Within RPBE on rescaled rev-vdW-DF2 geometries, Si_W in W(100) (site depth 3.1 Å) (remark: the same calculation in rev-vdW-DF2 missed its lab check on pure metals) is found to have a formation energy of substitutional Si on the W site (referenced to the elemental solids) of 0.41 eV and an energy change on moving the impurity to this site from an equivalent site 4.6 Å below the surface of -0.48 eV.
A phosphorus-for-beryllium substitution in wurtzite beryllium monoxide was studied in r2SCAN with HSE06 band edges (remark: the host's gap may be too narrow), where its charge-state transition level (+1/0) referenced to the VBM equals 5.72 eV, its charge-state transition level (+1/0) under the CBM equals 3.84 eV, its charge-state transition level (0/−1) referenced to the VBM equals 6.00 eV, its charge-state transition level (0/−1) under the CBM equals 3.57 eV, its charge-state transition level (−1/−2) referenced to the VBM equals 6.88 eV and its charge-state transition level (−1/−2) under the CBM equals 2.68 eV.
gaseous WCl5(NCMe) (name: (acetonitrile)pentachlorotungsten) was studied in ωB97M-V//ωB97X-D3(BJ), where its cation relaxation energy (E_relaxed − E_neutral geometry) equals -0.21 eV and its anion energy change on optimisation from the neutral molecule's geometry equals -0.37 eV.
Within B2GP-PLYP-D3(BJ)//ωB97X-D3(BJ), gaseous Rh(iPr-amd) (name: (N,N'-diisopropylacetamidinato)rhodium) (remark: a ground state's spin is unsure) is found to have an E_el(S = 1) − E_el(S = 0) of 0.06 eV.
Within HSE06 on r2SCAN geometries, diffusion of interstitial molybdenum in zirconium(III) nitride (ZrN) (Fm3̄m, no. 225) (remark: not checked against measurements; a hybrid on so coarse a k-mesh is unreliable in a metal) is found to have a 3D migration barrier of 1.58 eV.
Within DFT (r2SCAN), Mo self-diffusion along the Σ9 (221)[1-10] symmetric tilt grain boundary in bcc Mo (remark: this method missed its lab check) is found to have an E_f(V_Mo) of 0.58 eV and a self-interstitial formation energy E_f^SIA of Mo of 0.67 eV.
Within LAK on r2SCAN geometries, the monoclinic β polymorph of Ga₂O₃ (C2/m) with Ga-site Ti doping (site fraction 8.33%, dopant density 3.2×10²¹/cm³) (periodic supercell, dopant charge state q = 0, site next to 6 O, undoped r2SCAN cell parameters, SOC not included) (remark: not checked against measurements) is found to have a theoretical E_g (undoped host) of 3.246 eV.
Within r2SCAN+rVV10, the reaction Si-OH + HCl → Si-Cl + H2O of one molecule with one Si-OH bond in amorphous SiO2 with one OH group to six Si (modelled as Si36O75H6) (at one 1.62 Å bond picked as typical, with the attacked Si bonded to 4 O, and the leaving O to 1 H and 1 Si at an angle of 114° to the bond, at the transition state) (remark: the glass is a bond-switching model; the highest of 2 saddles) is found to have a magnitude of the imaginary frequency with all other glass atoms fixed of 137 cm⁻¹, a separation between the Si under attack and the departing O of 2.37 Å, a Si(attacked)–Cl(molecule) distance of 2.11 Å, a distance of the transferred hydrogen atom from the molecule's chlorine atom of 2.34 Å and a separation between the departing oxygen and the hydrogen being transferred of 0.97 Å.
Within DFT (r2SCAN), a Ga atom (bonded to 4 O; 3.02 Å from the defect) at interstitial H (charge +1; as a hydroxyl; nearest metals Zn at 2.5 Å, In at 2.8 Å, In at 2.8 Å, Ga at 3.0 Å and In at 3.1 Å) in amorphous InGaZnO₄ cooled from the melt at 270 K/ps (remark: such values missed their lab check; a learned potential made the glass) is found to have a ⁷¹Ga quadrupolar coupling constant C_Q of -14.1 MHz and an EFG tensor asymmetry of 0.56.
Within PBEsol on r2SCAN+rVV10 geometries, BaTiO₃ in the perovskite structure with 1 Al and 1 F substituting for Ti and O, respectively, per 8 f.u. (most favorable arrangement found, cell and ions relaxed, space group Cm (No. 8), referred to pseudo-cubic axes a ≤ b ≤ c) (remark: not checked against measurements) is found to have an average barium Born charge along a of 2.74 e, an average Z*_bb(Ba) of 2.74 e, a site-averaged BEC of Ba along c of 2.90 e, an average titanium Born charge along a of 6.52 e, an average Z*_bb(Ti) of 6.52 e and a site-averaged BEC of Ti along c of 5.45 e.
Within B2GP-PLYP-D3(BJ)//ωB97X-D3(BJ), the gas-phase dissociative ionization e⁻ + TiF(OH)2 → TiF(OH)⁺ + OH + 2 e⁻ (remark: not checked against measurements) is found to have a thermochemical threshold E_th(0 K) of 12.44 eV.
An O atom (bonded to 4 Zn; 3.29 Å from the defect) at interstitial H (charge -1; as a hydroxyl; nearest metals In at 2.3 Å, Zn at 2.4 Å, Zn at 2.5 Å, Zn at 2.5 Å and Zn at 2.6 Å) in amorphous In-Zn-O with In:Zn = 1:5 was studied in LAK on r2SCAN geometries (remark: such values missed their lab check; a learned potential made the glass; metals trap two of the electrons, and in HSE06 such forms are almost never as stable as charge +1; the sign means little, as η is near 1), where its C_Q (e²qQ/h) of ¹⁷O equals 1.10 MHz.
Within r2SCAN + transition-state theory, an O vacancy in amorphous Ga-Zn oxide (Ga:Zn = 1:5) (150-atom sample no. 2) (remark: a learned potential made the glass; not checked against measurements) is found to have an E_a(D) of the defect (q = +2, 100–400 °C) of 1.74 eV and a log10 of the diffusion prefactor in cm²/s (charge +2, 100 to 400 °C) of -1.1.
Within transition-state theory on ωB97M-V//PBE0-D3(BJ), the gas-phase reaction GaCl2(NHMe) → GaHCl2 + HN=CH2 (remark: not checked against measurements) is found to have a log10 k_uni (s⁻¹) in the high-pressure limit at 200 °C of -8.0, a log10 k_uni (s⁻¹) in the high-pressure limit at 300 °C of -4.3 and a log10 k_uni (s⁻¹) in the high-pressure limit at 400 °C of -1.8.
gaseous BaMe2⁻ (doublet, anion of: dimethylbarium) was studied in ωB97X-D3(BJ), where its distance between the central Ba atom and a coordinating C atom equals 2.707 Å and its C–Ba–C angle equals 111 degrees.
Within transition-state theory on HSE06-D3(BJ)//r2SCAN+rVV10, the reaction O-H* + HfCl4 → O-HfCl3* + HCl at a full inhibitor layer of bis(dimethylamino)dimethylsilane (bound by SiMe2(NMe2)2 + H* → SiC4H12N* + C2H7N; 3.1 per nm²) on a-Ta₂O₅ with a surface OH coverage of 4.7 per nm² (10 Pa gas pressure, 1.27 nm² cell) (remark: not checked against measurements; an unconfirmed saddle; one patch of a glass that a learned potential made; the separated products may be too high; the slab has a lower form; with estimated vibrations) is found to have a log10 of the site-normalised net rate (s⁻¹) at 150 °C, parallel reactions not considered of -10.7, a log10 of the site-normalised net rate (s⁻¹) at 250 °C, parallel reactions not considered of -9.0 and a log10 of the site-normalised net rate (s⁻¹) at 350 °C, parallel reactions not considered of -7.9.
The reaction Hf* + 4 Cl* + C2H6(g) → Hf vacancy + HfCl3(C2H5)(g) + HCl(g) at a top Hf atom (originally bonded to 4 O and 3 Cl) on chlorinated monoclinic HfO2(-111), with 9.2 Cl per nm² (1.31 nm² cell) was studied in rev-vdW-DF2//r2SCAN+rVV10 (remark: r2SCAN+rVV10 missed its lab check on which materials etch; includes the strain of a crowded layer; may include a rearrangement of the surface), where its net reaction energy per atom removed equals 2.85 eV.
Molybdenum–aluminum divacancy in intermetallic Mo₃Al (Pm3̄n, no. 223) was studied in RPBE (remark: the same calculation in r2SCAN missed its lab check on diffusion in compounds), where its effective defect formation energy in the stoichiometric compound at 300 °C equals 5.91 eV.
polar orthorhombic (Pca21) HfO2 with Be on 3.12% of the cation sites and compensating vacancies on 1.56% of the O sites (stress-free, one quasi-random Hf31BeO63 cell, single domain, axis 1 the long one and 3 along the polarization as counted from fluorite) was studied in DFT (LDA) (remark: not checked against measurements), where its piezoelectric tensor element e33 equals -1.73 C/m², its piezoelectric tensor element e31 equals -1.21 C/m², its piezoelectric tensor element e32 equals -1.43 C/m², its piezoelectric tensor element e15 equals -0.08 C/m² and its piezoelectric tensor element e24 equals 0.66 C/m².
Within ωB97M-V//PBE0-D3(BJ), the gas-phase reaction Ta(NtBu)(NEt2)3 + NH3 → Ta(NtBu)(NH2)(NEt2)2 + HNEt2 (remark: not checked against measurements) is found to have a ΔH_rxn at 298 K of 5.9 kJ mol⁻¹, a Gibbs energy change on reaction at 298 K and 1 bar of -9 kJ mol⁻¹, a Gibbs energy change on reaction at 500 K and 1 bar of -21 kJ mol⁻¹ and a Gibbs energy change on reaction at 700 K and 1 bar of -34 kJ mol⁻¹.
The reaction BH2* → BH* + H* (decomposition of an adsorbed fragment; the group's H moves to a surface Si atom that is three or more bonds from its site, and its B atom bonds to a surface Ge atom that is bonded to its site) at the two atoms of one dimer (Ge-BH2 and Ge-H) on otherwise bare Si(001)-(2×1) (2.36 nm² surface cell) was studied in r2SCAN+rVV10 (remark: a state with two lone dangling bonds may have a lower, spin-polarized form; the surface rearranged as it relaxed), where its zero-point energy correction to the reaction energy equals -0.03 eV.
The reaction C4H10O3P* + H2 → BuPO3H2 + H* at a full inhibitor layer of butylphosphonic acid (bound by BuPO3H2 + OH* → PC4H10O3* + H2O; 5.6 per nm²) on native copper oxide modeled as Cu₂O(100) with 5.6 bridging OH nm⁻² (10 Pa gas pressure, 1.43 nm² cell) was studied in transition-state theory on optB88-vdW//r2SCAN+rVV10 (remark: r2SCAN+rVV10 missed its lab check on layers' densities and losses), where its Arrhenius activation energy for product desorption into the gas phase at 250 °C equals 0.99 eV and its log10[k_des(product) (s⁻¹)] at 250 °C equals 11.6.
An N atom (in NH2; bonded to 2 H, and to 2 Ru of the surface; one of 2 alike) of the adsorbed product of the step N2H4 → NH2* + NH2* (N2H4 dissociates at its N-N bond) on bare Ru(0001) (coverage 0.99 per nm²) was studied in PBEsol ΔSCF on r2SCAN+rVV10 geometries (remark: not checked against measurements; the product may have lower forms), where its N 1s core-level shift relative to N bonded to 2 H and one N in gas-phase N₂H₄ after adding the work function of the adsorbate-free surface equals -2.69 eV.
Within rev-vdW-DF2, the reaction Mo((CH3)3CN)2(N(CH3)2)2(NH)* → Mo((CH3)3CN)2(N(CH3)2)(NH)* + N(CH3)2* on Mo/N-terminated β-Mo2N(001) is found to have a Mo-N bond length in the transition state (breaking bond) of 3.52 Å, a ν‡ (magnitude of the imaginary frequency, fixed slab) of 103 cm⁻¹, a net adsorbate charge at the transition state from Bader analysis of -1.82 e and a ZPE difference between transition state and initial state of -0.12 eV.
Within DFT (r2SCAN), diffusion of interstitial carbon in c-boron nitride (path: the lowest for long-range travel, charge 0) (remark: a rival form or path lies close; not checked against measurements) is found to have a minimum eigenvalue of ΔP_ij = P_ij(saddle) − ⟨P_ij(ground state)⟩, averaged over orientations, P being the elastic dipole tensor (positive for expansion) of -13.1 eV, a middle eigenvalue of ΔP = P_saddle − ⟨P_ground state⟩, with ⟨ ⟩ the average over orientations (positive for lattice expansion) of -8.9 eV and a maximum eigenvalue of the elastic dipole difference P_saddle − ⟨P_gs⟩, with ⟨ ⟩ the average over orientations (positive = expansive) of 21.5 eV.
The reaction NH2* → NH* + H* (decomposition of an adsorbed fragment; the group's H moves to a surface N atom that is three or more bonds from its site, and its N atom bonds to a surface Al atom that is two bonds from its site) at two bonded surface atoms (Al-NH2 and N-H) on otherwise clean AlN(11-20) (1.07 nm² cell) was studied in HSE06-D3(BJ)//r2SCAN+rVV10 (remark: r2SCAN+rVV10 missed its lab check on barriers), where its activation energy equals 1.81 eV and its reverse barrier equals 0.20 eV.
Within HSE06 (relaxed in HSE06), F occupying the oxygen site in amorphous 4:2:3 In-Ga-Zn oxide (at an O site with original In–O bond lengths of 2.05, 2.10 and 2.11 Å) (remark: a learned potential made the glass; not checked against measurements; one site in one model) is found to have a charge-state transition level (+1/−1) under the CBM of -0.65 eV.
the dipolar dissociation (DD) channel e⁻ + SiF₂BrI → I⁻ + [SiF₂Br]⁺ + e⁻ (gas phase) was studied in ωB97M-V//ωB97X-D3(BJ) (remark: not checked against measurements), where its thermochemical threshold E_th(0 K) equals 8.60 eV.
Within ωB97M-V//ωB97X-D3(BJ), the gas-phase conversion of SiCl₄ to SiCl₃OCH(CH₃)₂ via protonolysis by CH₃CH(CH₃)OH with release of HCl is found to have a Δ_rH(298 K) of -34.2 kJ mol⁻¹, a Δ_rG(100 °C, 1 bar) of -27.0 kJ mol⁻¹, a Δ_rG(200 °C, 1 bar) of -24.2 kJ mol⁻¹, a Δ_rG(300 °C, 1 bar) of -21.3 kJ mol⁻¹ and a Δ_rG(400 °C, 1 bar) of -18.4 kJ mol⁻¹.
The reaction O-H* + Ru(acac)2(CO)2 → O-Ru(acac)(CO)2* + Hacac (Ru(acac)2(CO)2 = bis(acetylacetonato)dicarbonylruthenium) at a full inhibitor layer of bis(dimethylamino)dimethylsilane (bound by SiMe2(NMe2)2 + H* → SiC4H12N* + C2H7N; 2.1 per nm²) on amorphous SiO2 with 4.1 OH per nm² (1.45 nm² cell, gas at 10 Pa) was studied in transition-state theory on optB88-vdW//r2SCAN+rVV10 (remark: not checked against measurements; a structure isn't fully relaxed; from a constrained structure, not a true saddle; one patch of a glass that a learned potential made; the slab has a lower form; the top may be a constrained point on the way into the layer; with estimated vibrations), where its common logarithm of the forward reaction rate coefficient (per second, from the adsorbed state) at 250 °C equals -11.8.
the gas-phase dissociation WCp(CO)2(NO)⁺ → WCp(CO)(NO)⁺ + CO was studied in ωB97M-V//ωB97X-D3(BJ) (remark: not checked against measurements; far from the other functionals), where its reaction energy for dissociation at 0 K equals 2.03 eV.
Within a collision-limit estimate on ωB97M(2)//PBE0-D3(BJ), the gas-phase reaction [Ca(NH2)2]2 → 2 Ca(NH2)2 (remark: not checked against measurements) is found to have a log₁₀ of the upper-bound high-pressure-limit rate coefficient in s⁻¹ at 200 °C of -13.2, a log₁₀ of the upper-bound high-pressure-limit rate coefficient in s⁻¹ at 300 °C of -7.5 and a log₁₀ of the upper-bound high-pressure-limit rate coefficient in s⁻¹ at 400 °C of -3.4.